{"compound": "CH3C(N)NH adsorbed on the Co(0001) surface", "method": "rev-vdW-DF2", "shortest bond from adsorbate C to surface Co [Å]": 2.13, "shortest bond from adsorbate N to surface Co [Å]": 1.88, "C-H bond length within the adsorbate [Å]": 1.10, "C-C bond length within the adsorbate [Å]": 1.50, "longest C-N bond length within the adsorbate [Å]": 1.37, "N-H bond length within the adsorbate [Å]": 1.03}